Calculated properties

orthorhombic InSbO₄ (Cmmm) by r2SCAN+rVV10 → mass density 6.81 g/cm3, crystal binding energy relative to isolated atoms 4.57 eV/atom [expt.: InSbO4 (tetragonal, P42/mnm): density 6.89 g/cm³ (calculated from lattice parameters)]
rhombohedral Y₆Fe₃Ni (R3̄m), double counting: fixed, bands: r2scan, kelvin: 600 by r2SCAN+DMFT at 600 K with a fixed double counting, paramagnetic → DMFT spectral gap in the paramagnetic state 0.0 eV, correlation-induced mass enhancement calculated with DMFT 1.42, coefficient of the T-linear electronic heat capacity per formula unit in DMFT 63.1 mJ/(mol K²), largest long-lived local moment along one axis in paramagnetic DMFT 0.73 μB, maximum root-mean-square z component of the instantaneous local moment in DMFT 1.89 μB
CuZn3O3 (P21212) by r2SCAN → mass density 6.23 g/cm3, formation energy with respect to competing phases 82 meV atom⁻¹, crystal binding energy relative to isolated atoms 3.72 eV/atom, density of states at the Fermi level 0.03 per eV per atom
rhombohedral ScOBr (R3̄m) by r2SCAN+D4 → enthalpy of formation -3.07 eV/atom
tetragonal KMn₄GaSe₂ (P4/mmm) by HSE06 → calculated Eg^dir 0.62 eV
trigonal LaMg₃N₃ (P3̄1m) by r2SCAN → net spin moment 0.00 Bohr magnetons per atom
rhombohedral ScZrN (R3m) by r2SCAN (remark: the magnetic order is undecided) → maximum local magnetic moment 0.32 μB, saturation magnetisation μ_0M_s 0.00 T, abs((N_↑ − N_↓)/(N_↑ + N_↓)) at EF 0.00 %, ferromagnetic stabilization energy relative to the lowest competing magnetic order -2 meV per magnetic atom
trigonal GeSi₂P₄ (P3̄m1) by r2SCAN+rVV10 → volume per atom 19.5 Å³ per atom
BiPt6O8 (Pm-3) by r2SCAN → shear modulus 54 GPa, E-modulus 148 GPa
orthorhombic Co₂C (Pnnm) by r2SCAN → maximum local magnetic moment 0.69 μB, saturation magnetisation μ_0M_s 0.00 T, abs((N_↑ − N_↓)/(N_↑ + N_↓)) at EF 0.00 %, ferromagnetic stabilization energy relative to the lowest competing magnetic order -19 meV per magnetic atom
orthorhombic ThNI (Pnma) by vdW-DF-cx → net spin moment 0.00 Bohr magnetons per atom
orthorhombic GeTa₂O₇ (Pnna) by r2SCAN+rVV10 → volume per atom 10.9 Å³ per atom
triclinic LaHfO₂(AsO₄) (P1̄) by r2SCAN+rVV10 → calculated band-gap energy 3.52 eV
trigonal PtGaTaTe₅ (P31m) by r2SCAN+rVV10 (remark: the magnetic order is undecided) → maximum local magnetic moment 0.38 μB, saturation magnetisation μ_0M_s 0.00 T, abs((N_↑ − N_↓)/(N_↑ + N_↓)) at EF 0.00 %, ferromagnetic stabilization energy relative to the lowest competing magnetic order -1 meV per magnetic atom
trigonal RbK₅Si₆B₁₈ (P3m1) by r2SCAN → enthalpy of formation -0.08 eV/atom
BaCoO2 (I-42d) by r2SCAN+U → maximum local magnetic moment 2.45 μB, saturation magnetisation μ_0M_s 0.00 T, ferromagnetic stabilization energy relative to the lowest competing magnetic order -21 meV per magnetic atom
trigonal Fe₂ScF₉ (P3̄m1) by r2SCAN+U → volume per atom 15.0 Å³ per atom
triclinic Ge₃MoO₉ (P1) by r2SCAN → volume per atom 11.8 Å³ per atom
triclinic Ag₂Bi₂O₃ (P1) by r2SCAN+rVV10 → mass density 9.21 g/cm3, formation energy with respect to competing phases 75 meV atom⁻¹, crystal binding energy relative to isolated atoms 3.74 eV/atom, density of states at the Fermi level 0.09 per eV per atom
monoclinic ZnPdScF₇ (P2₁/c) by r2SCAN → volume per atom 11.8 Å³ per atom
monoclinic Co₂Zn₃Sb₄ (C2/m) by r2SCAN+rVV10 → net spin moment 0.00 Bohr magnetons per atom
tetragonal Cd₂TeS (I4̄2d) by r2SCAN+rVV10 → volume per atom 29.4 Å³ per atom
orthorhombic Ca₃AsP (Ibca) by r2SCAN → mass density 2.41 g/cm3, formation energy with respect to competing phases 23 meV atom⁻¹, crystal binding energy relative to isolated atoms 3.83 eV/atom
tetragonal Ti₂NiGe₂ (I4̄2d) by r2SCAN → enthalpy of formation -0.54 eV/atom